Calculated properties

La3C2Br3 (space group C2221) | r²SCAN+rVV10 | reflectance (450 nm): 22 % | reflectance (550 nm): 32 % | reflectance (633 nm): 32 % | reflectance (650 nm): 31 %
SnSc2P (space group Cmcm, no. 63) | r2SCAN | reflectance (450 nm): 42 % | reflectance (550 nm): 45 % | reflectance (633 nm): 44 % | reflectance (650 nm): 43 %
AgZrSc2 (space group Imm2, no. 44) | r2SCAN | reflectance (450 nm): 56 % | reflectance (550 nm): 55 % | reflectance (633 nm): 56 % | reflectance (650 nm): 56 %
PdSrGe (space group I41md, no. 109) | r2SCAN | reflectance (450 nm): 48 % | reflectance (550 nm): 51 % | reflectance (633 nm): 50 % | reflectance (650 nm): 49 %